First-principles data

formula; symmetry; case; method; substitution energy [eV]
CuAl2O4 spinel; -; Re-on-Al substitution, 1 in 8; MACE-MPA-0 (machine-learned potential); 4.43
Ga1 Mg1 Ni1 Sr1; R3m; Ba-on-Sr substitution, 1 in 8; PET-MAD-S 1.6 (machine-learned potential); 0.05